Calculated properties

PW91 gives the (100) face of CaBe<sub>2</sub>Ge<sub>2</sub> in P4/nmm, No. 129 (6.0 Å thick layer) (remark: doubtful: it includes the strain energy of another functional's geometry) a surface energy of 0.92 J/m². HSE03 predicts that Sb<sub>Si</sub> in TiSiC<sub>2</sub> in R3m, No. 160 (1 in every 7 substituted) (remark: doubtful) has a net spin moment of the cell of 0.500 μB and a largest spin moment on one atom of 0.049 μB.